Simulation summary

We ran Boltzmann equation in r2SCAN, with Y's mass set to 157.2 on GdYAl2O6 (space group Pmn21, orthorhombic) (temperature: 300, mass of: Y, mass: 157.2) and found that its mean relative phonon linewidth at room temperature (BTE, r2SCAN, one element's mass changed) is 1.74 %, its share of κ_lat due to interband phonon tunnelling at room temperature (r2SCAN, Boltzmann equation, mass substitution on one element) is 6.43 %, its relative weight of four-phonon processes in the scattering of heat-conducting phonons at room temperature after changing the mass of one atomic species (r2SCAN Boltzmann transport) is 4.4 % and its phonon MFP at 50% κL accumulation at room temperature from the r2SCAN BTE with the atomic mass of one element modified is 93.5 nm.
When skutterudite iridium triphosphide (temperature: 300, mass of: P, mass: 8.0) is calculated with Boltzmann equation in r2SCAN, with P's mass set to 8, the mean relative phonon linewidth at room temperature (BTE, r2SCAN, one element's mass changed) is 0.23 %, the relative weight of four-phonon processes in the scattering of heat-conducting phonons at room temperature after changing the mass of one atomic species (r2SCAN Boltzmann transport) is 2.1 % and the phonon MFP at 50% κL accumulation at room temperature from the r2SCAN BTE with the atomic mass of one element modified is 829.0 nm.
When CaHgSi (space group F-43m, cubic) (temperature: 300, mass of: Hg, mass: 112.4) is calculated with Boltzmann equation in r2SCAN+rVV10, with Hg's mass set to 112.4, the mean relative phonon linewidth at room temperature (BTE, r2SCAN, one element's mass changed) is 5.40 %, the share of κ_lat due to interband phonon tunnelling at room temperature (r2SCAN, Boltzmann equation, mass substitution on one element) is 5.40 %, the relative weight of four-phonon processes in the scattering of heat-conducting phonons at room temperature after changing the mass of one atomic species (r2SCAN Boltzmann transport) is 19.8 % and the phonon MFP at 50% κL accumulation at room temperature from the r2SCAN BTE with the atomic mass of one element modified is 19.3 nm.
When AgAl(AsO4)F (space group Pnna, orthorhombic) (temperature: 300, mass of: Al, mass: 47.9) is calculated with Boltzmann equation in r2SCAN+rVV10, with Al's mass set to 47.9, the mean relative phonon linewidth at room temperature (BTE, r2SCAN, one element's mass changed) is 4.96 %, the share of κ_lat due to interband phonon tunnelling at room temperature (r2SCAN, Boltzmann equation, mass substitution on one element) is 53.51 %, the relative weight of four-phonon processes in the scattering of heat-conducting phonons at room temperature after changing the mass of one atomic species (r2SCAN Boltzmann transport) is 16.9 % and the phonon MFP at 50% κL accumulation at room temperature from the r2SCAN BTE with the atomic mass of one element modified is 1.5 nm.
When AlCl3 (aluminum trichloride) (space group I4132, cubic) (temperature: 300, mass of: Al, mass: 69.7) is calculated with Boltzmann equation in r2SCAN, with Al's mass set to 69.7, the mean relative phonon linewidth at room temperature (BTE, r2SCAN, one element's mass changed) is 2.40 % and the relative weight of four-phonon processes in the scattering of heat-conducting phonons at room temperature after changing the mass of one atomic species (r2SCAN Boltzmann transport) is 6.2 %.
When MnGe3O8 (space group Cmmm, orthorhombic) (temperature: 300, mass of: Mn, mass: 28.0) is calculated with Boltzmann equation in r2SCAN, with Mn's mass set to 28, the mean relative phonon linewidth at room temperature (BTE, r2SCAN, one element's mass changed) is 0.84 %, the share of κ_lat due to interband phonon tunnelling at room temperature (r2SCAN, Boltzmann equation, mass substitution on one element) is 1.20 %, the relative weight of four-phonon processes in the scattering of heat-conducting phonons at room temperature after changing the mass of one atomic species (r2SCAN Boltzmann transport) is 2.7 % and the phonon MFP at 50% κL accumulation at room temperature from the r2SCAN BTE with the atomic mass of one element modified is 75.6 nm.
When GaIrTeO6 (space group P42nm, tetragonal) (temperature: 300, mass of: Ir, mass: 114.8) is calculated with Boltzmann equation in r2SCAN, with Ir's mass set to 114.8, the mean relative phonon linewidth at room temperature (BTE, r2SCAN, one element's mass changed) is 0.91 %, the share of κ_lat due to interband phonon tunnelling at room temperature (r2SCAN, Boltzmann equation, mass substitution on one element) is 1.75 %, the relative weight of four-phonon processes in the scattering of heat-conducting phonons at room temperature after changing the mass of one atomic species (r2SCAN Boltzmann transport) is 7.6 % and the phonon MFP at 50% κL accumulation at room temperature from the r2SCAN BTE with the atomic mass of one element modified is 61.6 nm.
We ran Boltzmann equation in r2SCAN+rVV10, with Ba's mass set to 173 on Ba2Pr3As4Br (space group R-3m, rhombohedral) (temperature: 300, mass of: Ba, mass: 173.0) and found that its mean relative phonon linewidth at room temperature (BTE, r2SCAN, one element's mass changed) is 0.82 %, its share of κ_lat due to interband phonon tunnelling at room temperature (r2SCAN, Boltzmann equation, mass substitution on one element) is 2.78 %, its relative weight of four-phonon processes in the scattering of heat-conducting phonons at room temperature after changing the mass of one atomic species (r2SCAN Boltzmann transport) is 15.8 % and its phonon MFP at 50% κL accumulation at room temperature from the r2SCAN BTE with the atomic mass of one element modified is 22.4 nm.